DFT results

crystal; symmetry; system; method; result
NbWMoSe6; P3m1; same cell size and shape as NbWMoS6; r2SCAN+rVV10; "elastic constant C33 133.5 GPa; elastic constant C44 40.43 GPa; Poisson's ratio (Hill average) 0.263"
Ta4Ru2NiAl9; P4mm; -; PBEsol; "elastic constant C33 202.7 GPa; elastic constant C44 88.95 GPa; Poisson's ratio (Hill average) 0.325; longitudinal speed of sound in a polycrystal 5.449 km/s; transverse speed of sound in a polycrystal 2.777 km/s; elastic Debye temperature 375.6 K"
NiWAs2; P63/mmc; same cell size and shape as NiWP2; HSE06; "elastic constant C33 467.2 GPa; elastic constant C44 228.4 GPa; Poisson's ratio (Hill average) 0.318; longitudinal speed of sound in a polycrystal 6.342 km/s; transverse speed of sound in a polycrystal 3.279 km/s; elastic Debye temperature 461.9 K"
SrHOBr; P63mc; -; optB88-vdW; "elastic constant C33 67.17 GPa; elastic constant C44 9.84 GPa; Poisson's ratio (Hill average) 0.332; longitudinal speed of sound in a polycrystal 3.884 km/s; transverse speed of sound in a polycrystal 1.946 km/s; elastic Debye temperature 238.8 K"
CaPbTe2; P4/mmm; same cell size and shape as CaSnTe2; PBEsol; "elastic constant C33 119.8 GPa; elastic constant C44 12.69 GPa; Poisson's ratio (Hill average) 0.280; longitudinal speed of sound in a polycrystal 3.560 km/s; transverse speed of sound in a polycrystal 1.968 km/s; elastic Debye temperature 206.8 K"
Al3N2As; I-4m2; -; r²SCAN; "elastic constant C33 157.3 GPa; elastic constant C44 100.4 GPa; Poisson's ratio (Hill average) 0.280; Vickers hardness (empirical estimate) 11.10 GPa; longitudinal speed of sound in a polycrystal 8.039 km/s; transverse speed of sound in a polycrystal 4.443 km/s"
TaCo4Si5; P4/mmm; -; r²SCAN; "elastic constant C33 353.7 GPa; elastic constant C44 65.48 GPa; Poisson's ratio (Hill average) 0.398; longitudinal speed of sound in a polycrystal 6.027 km/s; transverse speed of sound in a polycrystal 2.486 km/s; elastic Debye temperature 373.2 K"
Ag5Ge; R32; -; PBEsol; "elastic constant C33 171.4 GPa; elastic constant C44 26.30 GPa; Poisson's ratio (Hill average) 0.394; longitudinal speed of sound in a polycrystal 3.818 km/s; transverse speed of sound in a polycrystal 1.596 km/s; elastic Debye temperature 210.3 K"